Calculated properties

Crystal, Case, Functional, Remark, Result
SiO2 on pseudomorphic Si0.75Ge0.25(110) with the in-plane lattice constant of Si, "Si dangling bond (backed by three Si, a centre of the Pb family) near the interface, 0.7 Å into the Si0.75Ge0.25 from interface 2, total charge 0, reaction: Si-H + H2O → Si-OH + H2", HISS, one path at one site in one model; the bonds that change differ from those named; the reactants have a lower arrangement; not checked against measurements, ΔE_IS relative to a lone neutral passivated DB and H2O gas 0.61 eV
Si dangling bond back-bonded to three Si atoms near the Al2O3/Si(001) interface, "0.5 Å into the Si from interface 2, the lower (001) face of Si against Al2O3, total charge 0, reaction: Si-F + H2O → Si-OH + HF", r²SCAN, one path at one site in one model; not checked against measurements, "ΔE_IS relative to a lone neutral passivated DB and H2O gas -0.36 eV; energy at the top of the reaction barrier, taking the isolated uncharged passivated site plus H2O in vacuum as zero 1.00 eV; ΔE of the final state (reference: passivated site alone at q = 0 and free H2O) 0.00 eV"
O3≡Si• dangling bond near the SiO2/Si(110) interface, "4.3 Å into the amorphous SiO2 from interface 2, total charge 0, reaction: Si-H + H2O → Si-OH + H2", r²SCAN, one path at one site in one model; may include a change elsewhere in the stack; the reactants have a lower arrangement; not checked against measurements, ΔE_IS relative to a lone neutral passivated DB and H2O gas 0.34 eV